Calculated properties

| Formula | Symmetry | System | Functional | Remark | ⁶⁹Ga isotropic hyperfine coupling [MHz] | Axial hyperfine coupling constant b of ⁶⁹Ga (with A∥ = a + 2b) [MHz] |
|---|---|---|---|---|---|---|
| wurtzite gallium(III) nitride | P6_3mc, #186 | As-on-N substitution neighboring a Ca-on-Ga substitution, charge 0, spin 1/2, about C3v symmetry, nucleus: Ga with 4 N at 1.96 to 1.97 Å, 3.12 Å from the atom with the most spin | DD-PBE0 on HSE06 geometries | the isotropic part lacks core polarization | -9.99 | 0.41 |